{"formula": "aqueous oxidation of the Si-As bond of SiF3-AsH2 (a cluster model of arsenic-doped silicon) by HO2⁻", "case": "extra explicit H2O: 3, etchant: 1 mol/L, reaction type: multistep oxidation", "xc": "LC-ωPBE-D3(BJ)/SMD//B3LYP-D4", "remark": "this method missed its lab check", "Gibbs free energy of the reactant complex relative to the separated reactants at 25 °C [kJ/mol]": 22.0, "relative Gibbs energy of the intermediate adduct (25 °C, separated reactants taken as zero) [kJ/mol]": -48.4, "Gibbs free energy change from the free reactants to the second transition state (As–O bond forms as the Si–As and O–O bonds break and hydrogen is transferred) at 25 °C [kJ/mol]": 17.4, "Gibbs free energy of the product complex relative to the separated reactants at 25 °C [kJ/mol]": -445.7}
{"formula": "Si–Si bond scission in SiH3-SiH3 (Si cluster model) by aqueous HF2⁻", "case": "1 M etchant, +6 explicit H2O, direct reaction, no adduct formed", "xc": "PBE0-D3(BJ)/SMD//B3LYP-D4", "remark": "this method missed its lab check", "Gibbs free energy of the reactant complex relative to the separated reactants at 25 °C [kJ/mol]": 31.9, "activation free energy with respect to the isolated reactants at 25 °C (Si–Si scission with Si–F formation and 2 H transfers) [kJ/mol]": 104.0, "Gibbs free energy of the product complex relative to the separated reactants at 25 °C [kJ/mol]": -46.4}